{"compound": "W₅Ta₄Ti", "space_group": "P4/mmm, tetragonal", "system": "(110) face, 4.5 Å film", "method": "PBEsol", "surface energy [J/m2]": 3.1}
{"compound": "RuYO₄", "space_group": "P2₁/c, monoclinic", "system": "(001) face, 3.6 Å film", "method": "optB88-vdW", "remark": "doubtful: it includes the strain energy of another functional's geometry", "surface energy [J/m2]": 1.3}
{"compound": "ZnTiO₃ (zinc metatitanate)", "space_group": "P1̄, triclinic", "system": "(001) face, 10.0 Å film", "method": "TM", "remark": "doubtful: it includes the strain energy of another functional's geometry", "surface energy [J/m2]": 0.6}
{"compound": "Cu₅AgPt₄", "space_group": "P4/mmm, tetragonal", "system": "(101) face, 10.8 Å film", "method": "HSE06", "remark": "doubtful: it includes the strain energy of another functional's geometry", "surface energy [J/m2]": 1.6}
{"compound": "AlCuPt₂", "space_group": "I4/mmm, tetragonal", "system": "(100) face, 4.0 Å film", "method": "SOGGA", "surface energy [J/m2]": 2.3}
{"compound": "Ti₃VC₃N", "space_group": "R3m, rhombohedral", "system": "(112̄0) face, 7.5 Å film", "method": "PBEsol", "surface energy [J/m2]": 3.6}
{"compound": "TiZrHf₂N₄", "space_group": "C2/m, monoclinic", "system": "(010) face, 4.7 Å film", "method": "MACE-MPA-0 (machine-learned potential)", "surface energy [J/m2]": 2.6}
{"compound": "TaHfC₂", "space_group": "P4/nmm, tetragonal", "system": "(001) face, 9.0 Å film", "method": "HSE06", "remark": "doubtful: it includes the strain energy of another functional's geometry", "surface energy [J/m2]": 1.8}
{"compound": "Ga₅Co₂Sr", "space_group": "Immm, orthorhombic", "system": "(100) face, 5.9 Å film", "method": "r2SCAN", "surface energy [J/m2]": 1.2}
{"compound": "BiMoTi₄", "space_group": "C2/m, monoclinic", "system": "(100) face, 14.3 Å film", "method": "r2SCAN", "surface energy [J/m2]": 2.2}
{"compound": "Sn₄Rh₃", "space_group": "R3̄m, rhombohedral", "system": "(112̄0) face, 10.2 Å film", "method": "PET-OMAD-S (machine-learned potential)", "surface energy [J/m2]": 1.2}
{"compound": "Ag₄La₅", "space_group": "C2/m, monoclinic", "system": "(010) face, 4.0 Å film", "method": "HSE03", "remark": "doubtful: it includes the strain energy of another functional's geometry", "surface energy [J/m2]": 0.8}